## CdScNpO6 (space group P-31c)
HSE results
calculated direct band gap: 2.93 eV
calculated electronic band gap E_g with SOC included: 2.58 eV
calculated minimum direct band gap with spin-orbit coupling: 2.67 eV

## Y4RuIr2 (space group R-3m), 193Ir Mössbauer spectrum
r²SCAN results
Ir IS vs. Ir metal: 2.23 mm/s

## Ti2NiGa (space group P4/mmm)
r²SCAN results
abs(C_Q) for Ni: 17.2 MHz
highest zero-field quadrupole resonance frequency of the Ni nuclei: 8.59 MHz
V_zz at the Ga nucleus: -8.53 ×10²¹ V/m²
quadrupole asymmetry parameter for gallium: 0.00
abs(C_Q) for Ga: 35.3 MHz
highest zero-field quadrupole resonance frequency of the Ga nuclei: 17.6 MHz

## Li6MoN4 (space group P42/nmc)
r²SCAN results
abs(C_Q) for N: 0.646 MHz
highest zero-field quadrupole resonance frequency of the N nuclei: 0.632 MHz

## SnP2S6 (space group No. 146)
r2SCAN+rVV10 shifted to the HSE06 gap results
refractive index for 589 nm light polarised normal to the c axis: 2.88
real part of the refractive index for E ∥ c at 589 nm: 2.52

## Ga2PbI2Br2 (space group No. 12)
r2SCAN+rVV10 shifted to the HSE06 gap results
principal refractive index at 589 nm (44° from a): 2.54
n_b(589 nm): 2.74
index of refraction at 589 nm for light polarized 14° from the c-axis: 2.76

## NbTaC (space group No. 62)
r²SCAN results
N(E_F): 0.19 per eV per atom

## VMg14SrO16 (space group No. 47)
r2SCAN+U results
vanadium 3d occupation number per atom: 3.6
occupied V 3d band center relative to the valence band maximum: -1.22 eV
oxygen 2p occupation number per atom: 5.5
occupied O 2p band center relative to the valence band maximum: -5.17 eV